Simulation summary

TiPt3Ag2 intermetallic in P2/m, #10 by r2SCAN+SOC -> computed band gap 0.00 eV
ordered Mg0.25Cd0.75S0.25Se0.75 in Cm, #8, (010) slab, 4.2 Å film by r2SCAN -> valence band maximum below the vacuum level 6.34 eV